DFT results

With DFT-PBEsol, we obtain for CuIr (space group P63/mmc, No. 194) (remark: doubtful) a density of states within about 0.2 eV of the Fermi level of 1.228 states/eV per atom.

With optB88-vdW, we obtain for MoNbS4 (space group P-6m2, No. 187) a density of states within about 0.2 eV of the Fermi level of 0.443 states/eV per atom.

Calculations on CuCo (space group P-6m2, No. 187) (+2.25% biaxial strain in the (10-10) plane, other dimensions held) with DFT-PBEsol yield a density of states within about 0.2 eV of the Fermi level of 1.031 states/eV per atom, a mean Fermi velocity of 3.136 10⁵ m/s, a spin polarisation near the Fermi level of -66.07 %, a largest spin moment on one atom of 1.615 μB and a mean in-plane stress, positive in tension of 8.669 GPa.

Calculations on NiCoRuSi6 (space group Imm2, No. 44) (at 4 GPa) with DFT-PBE yield a density of states within about 0.2 eV of the Fermi level of 0.331 states/eV per atom.

Calculations on WLa2Te6 (space group R-3, No. 148) (at 1.5 GPa) with PW91 yield a density of states within about 0.2 eV of the Fermi level of 0.692 states/eV per atom.

Calculations on CuInO (space group Cmme, No. 67) (at 3 GPa) with DFT-PBE yield a density of states within about 0.2 eV of the Fermi level of 0.120 states/eV per atom.

With DFT-PBEsol, we obtain for LiAgAsCl (space group Pmmn) (remark: doubtful: the k-mesh, or the interpolation on it, may be too coarse) a density of states within about 0.2 eV of the Fermi level of 0.220 states/eV per atom.

Calculations on WZr4C5 (space group R-3m, No. 166) with DFT (r2SCAN) yield a density of states within about 0.2 eV of the Fermi level of 0.211 states/eV per atom.

With TPSS, we obtain for Fe5Pt3Ni2 (space group P4/mmm) (at 5 GPa) a density of states within about 0.2 eV of the Fermi level of 0.626 states/eV per atom, a spin polarisation near the Fermi level of -49.22 % and a largest spin moment on one atom of 2.932 μB.

Calculations on HgPbSTe (space group P4/mmm, No. 123) with DFT-PBEsol yield a density of states within about 0.2 eV of the Fermi level of 0.353 states/eV per atom.

With DFT (LDA), we obtain for PtNbS4 (space group C2/m, No. 12) (at 0.5 GPa) a density of states within about 0.2 eV of the Fermi level of 0.615 states/eV per atom.

With PBE+D3(BJ), we obtain for GaBNSb (space group P-6m2, No. 187) a density of states within about 0.2 eV of the Fermi level of 0.066 states/eV per atom.